Simulation summary

H–P bond cleavage in adsorbed PH, leaving H* and P*, on CoSi(100) with mixed Co/Si termination / harmonic transition-state theory on RPBE//rev-vdW-DF2 / log10 of the forward rate constant in s⁻¹ at 200 °C: 13.0 / log10 of the forward rate constant in s⁻¹ at 300 °C: 13.0 / log10 of the forward rate constant in s⁻¹ at 400 °C: 13.1 / lg(k_rev/s⁻¹) at 300 °C, site-normalised, unit coverages: 12.3